When BH2 adsorbed on the Mo(321) surface precovered with 16.2 × 10^14 B atoms/cm² (in-plane cell area 1.11 nm²) is calculated with rev-vdW-DF2 (remark: the search may have missed a lower arrangement of the layer), the net charge of the adsorbed species by Bader analysis is -0.52 e, the Δφ on adsorption is 0.00 eV and the highest unscaled harmonic adsorbate frequency ω_max is 2498 cm-1. When CF2 adsorbed on Cu(100), with half a layer of Cl in fourfold hollows (c(2×2)) (coverage 0.99 per nm², intact) is calculated with r²SCAN+rVV10 (remark: a bond of the surface opens), the net charge of the adsorbed species by Bader partitioning is -0.19 e and the ΔΦ is 0.15 eV. When hexafluoroacetylacetone (enol) adsorbed on fluorinated anatase TiO2(101), with 5.2 terminal F and 5.2 bridging F per nm² (intact molecule, surface coverage 0.86 nm^-2) is calculated with r²SCAN+rVV10, the net charge of the adsorbed species by Bader partitioning is 0.01 e and the change in vacuum level on adsorption is -0.03 eV. When Co(iPr-dad)2 adsorbed on Co/Si-terminated CoSi(100) precovered with 0.6 iPr-dad per nm² (1.56 nm² cell, iPr-dad: 1,4-diisopropyl-1,4-diazabutadiene) is calculated with rev-vdW-DF2, the net charge of the adsorbed species by Bader analysis is -0.02 e, the Δφ on adsorption is -0.41 eV and the highest unscaled harmonic adsorbate frequency ω_max is 3097 cm-1. When H_ad on the Si-terminated NbSi2(10-12) slab already carrying 16.3 F adatoms per nm² (in-plane cell area 1.53 nm²) is calculated with rev-vdW-DF2 (remark: the surface itself rearranges; an adsorbed state may be short-lived; the layer has a lower arrangement that the search missed; may include a further rebuilding of the surface), the net charge of the adsorbed species by Bader analysis is -0.40 e, the Δφ on adsorption is -0.02 eV and the highest unscaled harmonic adsorbate frequency ω_max is 1513 cm-1. We ran rev-vdW-DF2 on Ti(CH3NCH2)(N(CH3)2) adsorbed on Si/Ti-terminated Ti5Si3(0001) (remark: the program warned about an electronic state) and found that its net charge of the adsorbed species by Bader analysis is -0.39 e, its adsorbate-induced work function change, one adsorbate per 1.44 nm² is -0.81 eV and its highest unscaled harmonic adsorbate frequency ω_max is 3006 cm-1. When EtSH adsorbed on fluorinated α-Al2O3(0001), with 5.1 terminal F and 5.1 bridging F per nm² (intact molecule, surface coverage 0.73 nm^-2) is calculated with r²SCAN+rVV10, the net charge of the adsorbed species by Bader partitioning is 0.08 e and the change in vacuum level on adsorption is -1.22 eV. When atomic P adsorbed on Mo/Si-terminated tetragonal MoSi2(110) is calculated with rev-vdW-DF2, the net charge of the adsorbed species by Bader analysis is -1.11 e, the adsorbate-induced work function change, one adsorbate per 1.25 nm² is 0.19 eV and the highest unscaled harmonic adsorbate frequency ω_max is 362 cm-1. When CH3CH2O on Ru(0001) with 1.9 chd nm⁻² preadsorbed (1.59 nm² cell, chd: 1,3-cyclohexadiene) is calculated with rev-vdW-DF2, the net charge of the adsorbed species by Bader analysis is -0.52 e, the Δφ on adsorption is -0.20 eV and the highest unscaled harmonic adsorbate frequency ω_max is 3001 cm-1. When hydroxylated wurtzite ZnO(0001) (5.6 bridging OH per nm²) with adsorbed SF6 (intact molecule, surface coverage 0.92 nm^-2) is calculated with r²SCAN+rVV10 (remark: the slab has an unscreened polarization field), the net charge of the adsorbed species by Bader partitioning is -0.05 e and the change in vacuum level on adsorption is 0.02 eV. We ran rev-vdW-DF2 on SiI/TaSi2(10-12) (Si-terminated, Si precoverage 15.7 nm⁻²) (in-plane cell area 1.53 nm²) (remark: the surface itself rearranges; the layer rearranges into a lower form than its reference; the layer is metastable) and found that its net charge of the adsorbed species by Bader analysis is -0.07 e, its Δφ on adsorption is 0.07 eV and its highest unscaled harmonic adsorbate frequency ω_max is 387 cm-1. When TiCpCl3 adsorbed on Si-terminated C54-TiSi2(111) precovered with 3.7 N(CH3)2 per nm² (in-plane cell area 1.36 nm²) is calculated with rev-vdW-DF2, the net charge of the adsorbed species by Bader analysis is -0.32 e, the Δφ on adsorption is 0.29 eV and the highest unscaled harmonic adsorbate frequency ω_max is 3165 cm-1.